[r2SCAN+rVV10] GaSiAsS (P3m1, no. 156): average net Bader charge per Ga atom = 0.93 e, average net Bader charge per Si atom = 0.88 e, average net Bader charge per As atom = -0.92 e, average net Bader charge per S atom = -0.89 e
[r2SCAN meta-GGA] V4Rh5Zn (P4/mmm, no. 123): 3d orbital population per V atom (occupied states) = 3.8, E_F-referenced center of mass of the occupied V 3d partial DOS = -2.21 eV, 4d orbital population per Rh atom (occupied states) = 8.3, E_F-referenced center of mass of the occupied Rh 4d partial DOS = -3.16 eV, 3d orbital population per Zn atom (occupied states) = 10, E_F-referenced center of mass of the occupied Zn 3d partial DOS = -7.17 eV